First-principles data

A W_{Cd} center in zinc-blende CdS was studied in HSE, where its distance between W and its nearest neighbor S in the +1 charge state equals 2.38 Å and its tungsten displacement from the lattice site in the +1 charge state equals 0.06 Å.

Within RPBE//rev-vdW-DF2, hydrogen transfer to the surface (Si3H8* → SiH3SiH2SiH2* + H*) on Si-terminated CoSi2(111) with an initial Si adatom density of 16.1 nm⁻² (1.12 nm² cell) is found to have a reverse activation barrier from the separately adsorbed products of 1.52 eV and a TS energy vs. gas-phase reactant of 1.00 eV.